Calculated properties

- intermetallic MoFeIn [I4mm, tetragonal], in the MoFeAl lattice: DFT (PBE) DOS within ~0.2 eV of E_F 0.788 states/eV per atom, Fermi velocity averaged over the Fermi surface 3.116 10⁵ m/s, DOS spin polarization near E_F 19.54 %, maximum spin magnetic moment on a single atom 1.133 μ_B
- CrPtPdNi [Cmmm]: AM05 DOS within ~0.2 eV of E_F 1.267 states/eV per atom, DOS spin polarization near E_F 44.36 %, maximum spin magnetic moment on a single atom 2.415 μ_B
- intermetallic LuHfNbAl [Pmm2, orthorhombic]: DFT (PBE) DOS within ~0.2 eV of E_F 1.284 states/eV per atom, Fermi velocity averaged over the Fermi surface 2.556 10⁵ m/s
- NiPd3 [Pm-3m]: DFT-LDA DOS within ~0.2 eV of E_F 1.759 states/eV per atom, Fermi velocity averaged over the Fermi surface 2.682 10⁵ m/s, DOS spin polarization near E_F -51.98 %, isotropic shear modulus μ (Hill approximation) 71.60 GPa, Young's modulus (Voigt–Reuss–Hill average) 194.7 GPa, c11 287.0 GPa
- intermetallic Mn3Fe3Co2 [P-4m2, tetragonal]: DFT (PBEsol) (remark: doubtful) DOS within ~0.2 eV of E_F 0.879 states/eV per atom, DOS spin polarization near E_F 42.65 %, maximum spin magnetic moment on a single atom 2.505 μ_B
- stannite CFTS, +1.5% [110] uniaxial strain: DFT-LDA DOS within ~0.2 eV of E_F 0.447 states/eV per atom, DOS spin polarization near E_F -38.52 %, maximum spin magnetic moment on a single atom 2.807 μ_B, strain energy per atom 0.898 meV/atom, longitudinal stress in uniaxial tension (+) or compression (−) 1.015 GPa
- Co2PtNiSi4 [Pm], -1.5% biaxial strain in the (001) plane: DFT (PBEsol) DOS within ~0.2 eV of E_F 0.263 states/eV per atom, strain energy per atom 6.541 meV/atom, direction-averaged in-plane stress σ_ip (positive for tension) -5.648 GPa
- Pt2Ni2GeSi3 [Pm, monoclinic]: DFT-LDA DOS within ~0.2 eV of E_F 0.263 states/eV per atom
- intermetallic FePtNi2 [Pmm2, orthorhombic], biaxially strained by -3% in the (001) plane: DFT (PBE) DOS within ~0.2 eV of E_F 0.861 states/eV per atom, DOS spin polarization near E_F -55.77 %, maximum spin magnetic moment on a single atom 3.008 μ_B, direction-averaged in-plane stress σ_ip (positive for tension) -9.389 GPa
- intermetallic TaRu2Al [P4/mmm, tetragonal], +5.4% shear, axes [100] and [001]: DFT (PBE) DOS within ~0.2 eV of E_F 0.251 states/eV per atom, Fermi velocity averaged over the Fermi surface 4.339 10⁵ m/s, strain energy per atom 14.62 meV/atom, shearing stress (τ) 5.809 GPa
- titanium disulfide [P-3m1, trigonal], +0.75% [11-20] uniaxial strain: PBE+D3(BJ) (remark: doubtful) DOS within ~0.2 eV of E_F 0.174 states/eV per atom
- palladium: DFT (PBEsol) DOS within ~0.2 eV of E_F 2.264 states/eV per atom, Fermi velocity averaged over the Fermi surface 2.781 10⁵ m/s
- intermetallic Ru2IrNi [P2/m, monoclinic], at 5 GPa: DFT (PBE) DOS within ~0.2 eV of E_F 1.262 states/eV per atom, Fermi velocity averaged over the Fermi surface 3.783 10⁵ m/s
- intermetallic WNiAl2 [Fm-3m, cubic]: DFT (PBEsol) DOS within ~0.2 eV of E_F 0.837 states/eV per atom, Fermi velocity averaged over the Fermi surface 3.622 10⁵ m/s
- gold dioxide [Cmcm, orthorhombic], biaxially strained by +3% in the (001) plane, cell otherwise fixed: rev-vdW-DF2 DOS within ~0.2 eV of E_F 0.795 states/eV per atom
- VS2, sheet, on the lattice of SnS2: optB88-vdW DOS within ~0.2 eV of E_F 1.311 states/eV per atom, DOS spin polarization near E_F 96.75 %, maximum spin magnetic moment on a single atom 1.455 μ_B